First-principles data

CrRu4Ga3 (I4/mmm, No. 139) by DFT (PBEsol) → calculated density 10.51 g/cm^3, electronic density of states at the Fermi level N(EF) 1.03 per eV per atom
Zr6FeAl2 (P-62m, No. 189) by r2SCAN meta-GGA → theoretical bandgap energy 0.00 eV
TaFe3 (R-3m) by r2SCAN meta-GGA → highest magnetic moment on any atom 2.84 μB, saturation magnetic polarisation Js 1.29 T, spin polarization ratio at the Fermi energy (absolute value) 25 %, FM stabilisation energy against the most favourable competing order 55 meV per magnetic atom
HfNbMn3Ga (P63mc, No. 186), (11-22)-oriented surface by r2SCAN meta-GGA → surface formation energy 2.15 J m⁻²
BeGa2GeN4 (Pmn21, No. 31) by r2SCAN meta-GGA → theoretical bandgap energy 3.15 eV
CrIr2MoO10 (P1, No. 1) by r2SCAN meta-GGA → G-modulus 91 GPa, Young's modulus of elasticity 228 GPa
ordered Na0.5Li0.5GaTe2 (I-4, No. 82) by DD-RSH-CAM with spin-orbit coupling → theoretical bandgap energy 2.76 eV
Mg6Ti8N7 (P-31m) by r2SCAN meta-GGA → bulk elastic modulus 111 GPa
Cu2FeRh3O7 (R3m) by r2SCAN+U (remark: the magnetic order is undecided) → highest magnetic moment on any atom 3.65 μB, saturation magnetic polarisation Js 0.00 T
NiPdCu (I4mm) by r2SCAN meta-GGA → bulk elastic modulus 174 GPa
LiReO4 (lithium perrhenate) (P63mc, No. 186) by r2SCANh → enthalpy of formation -1.94 eV per atom; vs experiment: LiReO4 (phase not stated): formation enthalpy -253.4 kcal/mol (298 K)
Na2MgSc2Te5 (P3m1, No. 156), (0001)-oriented surface by r2SCAN+rVV10 → surface formation energy 0.54 J m⁻²